formula  space group  system  method  remark  maximum zone-center phonon frequency (no LO-TO splitting) [cm^-1]
V4C2SSe  P-6m2  -  HSE06  without LO-TO splitting  687
Hf-Pd-Zn compound Hf3Pd2Zn  P4mm  -  MACE-MPA-0 (machine-learned potential)  without LO-TO splitting  166
Ni-Ag-Sn compound NiAg2Sn2  P-6m2  -  HSE06  without LO-TO splitting  201
MoCl6 (molybdenum chloride)  P-31m  under 2 GPa  rVV10  without LO-TO splitting  377
Ga4SiO8  C2/m  -  PBEsol  without LO-TO splitting  841
Nb-W-Al compound NbWAl  Imma  -  r²SCAN  without LO-TO splitting  524
MgZn4Te5  I-4  -  PET-OMAD-S (machine-learned potential)  without LO-TO splitting  255
Pd-Sn compound PdSn2  Fm-3m  -  LDA  without LO-TO splitting  145
SrMoF6 (strontium molybdenum fluoride)  I4/m  -2% [110] uniaxial strain  r²SCAN  doubtful: the cells may differ in a second way, such as a distortion that only some of them made, so their differences needn't come from the stated change; without LO-TO splitting  641
2H-YCuO2  P63/mmc  +1% biaxial strain in the (0001) plane, other dimensions held  r²SCAN  without LO-TO splitting  720
FeCoNi2  P4/mmm  +1% biaxial strain in the (001) plane  MEAM (force field)  without LO-TO splitting  292
BaCaF4 (barium calcium fluoride)  I4_1/amd  -  PET-MAD-S 1.6 (machine-learned potential)  without LO-TO splitting  356
Pd2MgCu3  P4/mmm  on the lattice of Pd2AgCu3  PBEsol  without LO-TO splitting  285
Li2TlPBr6  R-3  -  r²SCAN  without LO-TO splitting  327
Pt-Cu-Ga compound PtCuGa2  I-4m2  -  PBEsol  without LO-TO splitting  206
La3C (lanthanum carbide)  R-3m  -  MACE-MPA-0 (machine-learned potential)  without LO-TO splitting  227